DFT results

| compound | system | functional | remark | core-level shift (CLS) of Al 2p3/2 relative to aluminum coordinated to 3 C in the free AlMe3 molecule [eV] |
|---|---|---|---|---|
| amorphous Al2O3 with 7.2 F per nm² | Al atom (in C2H6Al; bonded to 2 C, and to 2 F of the surface) of reacted AlMe3 (split into C2H6Al (on F) and CH3 (on Al)), coverage 0.90 per nm² | PBEsol ΔSCF on r2SCAN+rVV10 geometries | not checked against measurements; one small patch, and a learned potential made the glass; the surface is metastable, as it has a lower form; other products may be lower | 1.35 |